Calculated properties

C6 Mo1 Ta4 V1 [C2/m] by DFT (LDA) => near-Fermi-level density of states (DOS, window half-width ≈ 0.4 eV) 0.432 states/eV per atom
double perovskite Ca<sub>2</sub>AlNbO<sub>6</sub> by vdW-DF3-opt2 => electron effective mass m* 1.39 m_0
AlAsSiS [P3m1], sheet, 1 layer by r²SCAN+D4+SOC => cleavage energy 0.22 J m⁻²
wurtzite InSb, Cd at the In position, dopant: Cd, 12.5% by DFT-r2SCAN => cell length a 4.605 Å, lattice constant c 7.611 Å, average distance from the dopant site to its 4 nearest neighbors 2.803 Å, relative change in volume per atom -0.627 %
stannite Cu2CdSnSe4 [I-42m], Ta substituting for Sn, 1 in 4 by HISS (remark: doubtful: the moment doesn't fit the electron count, so bands are partly filled on this k-mesh) => calculated maximum bandgap in the neighbourhood of the Fermi energy 0.542 eV, calculated E<sub>LUMO</sub> − E<sub>HOMO</sub> 0.000 eV, total spin magnetic moment of the cell 0.750 μ_B, largest atomic spin magnetic moment 0.473 μ_B; vs observed: undoped Cu2CdSnSe4 (stannite, I-42m): band gap = 0.9 eV (298 K)
BaMgAu2Zn2 [P-3m1], (10-10) surface, 3.9 Å film by DFT-PBEsol (remark: doubtful) => near-Fermi-level density of states (DOS, window half-width ≈ 0.2 eV) 0.345 states/eV per atom
Ga8P2As5Sb [Pm], Zn substituting for Ga (site 5 of 8), 1 in 16 by DFT (LDA) (remark: doubtful: it includes the strain energy of another functional's geometry) => energy of substitution 0.50 eV
KTiS2 [R3m] by DFT-PBEsol => near-Fermi-level density of states (DOS, window half-width ≈ 0.2 eV) 0.669 states/eV per atom, average v<sub>F</sub> 2.889 10⁵ m/s
CuAl2-type Ta2Ni [I4/mcm], (100) surface, 12.3 Å film by DFT-r2SCAN => surface energy 3.04 J m⁻²
Co2 Ga2 Sr1, thin (100)-oriented layer, thickness ~10 Å, Cd replacing the outermost Ga atoms by DFT-r2SCAN (remark: doubtful) => E<sub>vac</sub> − E<sub>F</sub> 3.80 eV
ULa2O6 [P-3m1], (11-20) surface, 3.9 Å film by DFT-r2SCAN => electron affinity (EA) 3.12 eV
Fe8Sn [I4/mmm], (001) surface, 5.3 Å film by DFT-r2SCAN => E<sub>vac</sub> − E<sub>F</sub> 4.63 eV
Hf1 N1 Zr2 [Immm] by DFT-r2SCAN => volume 18.1 Å³ per atom
ordered Ga<sub>0.375</sub>Al<sub>0.625</sub>P<sub>0.625</sub>As<sub>0.375</sub> [Cm], Si at the Al position (site 2 of 5), dopant: Si, 10% by MS-B86bl => calculated maximum bandgap in the neighbourhood of the Fermi energy 1.387 eV, calculated E<sub>LUMO</sub> − E<sub>HOMO</sub> 0.000 eV
KNaZn3O4 [Cm] by DD-r²SCANH => calculated maximum bandgap in the neighbourhood of the Fermi energy 4.096 eV, calculated E<sub>LUMO</sub> − E<sub>HOMO</sub> 4.096 eV
ordered In<sub>0.75</sub>Al<sub>0.25</sub>As<sub>0.5</sub>Sb<sub>0.5</sub> [Fmm2], neutral In vacancy (site 2 of 2), 32-atom simulation cell, with respect to the elemental phases by DFT (LDA) (remark: doubtful: it includes the strain energy of another functional's geometry) => energy of formation 2.91 eV
Ba2CaAl2P4 [C2/m], Sr substituting for Ba, 25% Sr by PBEsol+D3(BJ) => calculated maximum bandgap in the neighbourhood of the Fermi energy 0.360 eV, calculated E<sub>LUMO</sub> − E<sub>HOMO</sub> 0.360 eV
Al1 C2 Nb4 P1 [P-6m2], neutral Al-on-Nb antisite (site 1 of 2), supercell of 32 atoms by DFT (LDA) => near-Fermi-level density of states (DOS, window half-width ≈ 0.4 eV) 0.393 states/eV per atom
In1 N4 Sc2 Y1 [C2/m], Lu at the Sc position (site 2 of 3), substitution level 1/12 by DFT-HSE06 => calculated maximum bandgap in the neighbourhood of the Fermi energy 1.809 eV, calculated E<sub>LUMO</sub> − E<sub>HOMO</sub> 1.809 eV
Ag1 Ba1 Pd1 Sr1 [F-43m], (110) surface, 10.8-Å-thick slab by PET-OMAD-S (machine-learned potential) => surface energy 0.39 J m⁻²
Co2N [Pnnm], (100) surface, 6.3 Å film by DFT-HSE06 => E<sub>vac</sub> − E<sub>F</sub> 4.61 eV
Hf1 Mg1 O3 [R-3] by SevenNet-l3i5 (machine-learned potential) => heat of formation -3.18 eV/atom
Al1 Mg4 Nb1 O8 [F-43m] by r²SCAN+rVV10 => calculated maximum bandgap in the neighbourhood of the Fermi energy 4.159 eV, calculated E<sub>LUMO</sub> − E<sub>HOMO</sub> 4.159 eV
stannite Cu2HgGeS4 [I-42m], Co substituting for Ge, 1 in 5 by r²SCAN+rVV10 (remark: doubtful: it includes the strain energy of another functional's geometry) => energy of substitution 0.52 eV
Mg3 Pd4 Sb1 [R-3m], neutral Sb vacancy, 32-atom simulation cell, with respect to the elemental phases by r²SCAN+D3(BJ)-ATM => energy of formation 2.44 eV
Cu2 V3 [I4/mmm], (001) surface, 6.9-Å-thick slab by DFT-HSE06 => E<sub>vac</sub> − E<sub>F</sub> 4.58 eV
Au6InSn3 [Cmc21] by optB88-vdW (remark: doubtful: it includes the strain energy of another functional's geometry) => heat of formation -0.01 eV/atom
wolframite-type InNbO<sub>4</sub>, Ni at the In position, substitution level 1/4 by vdW-DF-cx (remark: doubtful: it includes the strain energy of another functional's geometry) => energy of substitution 3.44 eV
Ni2VPO7 [Cm] by r²SCAN+rVV10 => largest atomic spin magnetic moment 1.682 μ_B
Mg2 Rh2 Zn1 [P4/mbm], neutral Mg self-interstitial, 40-atom simulation cell, with respect to the elemental phases by DFT-r2SCAN => energy of formation -0.20 eV
Cu4 Mn1 Sc5 [P4/mmm], (110) surface, 4.5-Å-thick slab by DFT (LDA) => E<sub>vac</sub> − E<sub>F</sub> 3.49 eV
Co5 Fe2 Ge1 [Pbam], Sb at the Ge position, substitution level 1/4 by SevenNet-0 (machine-learned potential) (remark: doubtful: it relaxed to a cell whose proportions differ from the given one's by over 8%) => energy of substitution 0.80 eV